crystal, space group, system, theory, ²⁷Al nuclear quadrupole coupling constant (NQCC) [MHz], spin density integrated over the atom's Voronoi cell [electrons]
wurtzite AlN, P63mc, "Zr on Al's site next to interstitial N, charge +1, spin 1/2, about C1 symmetry, nucleus: Al with 4 N at 1.86 to 1.91 Å, 2.42 Å from the atom with the most spin", DD-PBE0 on HSE06 geometries, 11.8, 0.021